Computed values

[DFT-r2SCAN] Ag7Ca3Ge4 (Imm2): (ρλ)_max (worst transport axis) = 47.2 ×10⁻¹⁶ Ω m²
[r2SCAN+rVV10] BaCuCmSe3 (Cmcm): calculated band gap = 1.31 eV
[r2SCAN+U] TlNiTcF6 (Imma): spacing between the uppermost valence band and the next one of like spin = 0.77 eV
[DFT-r2SCAN] zinc diarsenide (P4_32_12): average Bader charge of Zn = 0.56 e, average Bader charge of As = -0.28 e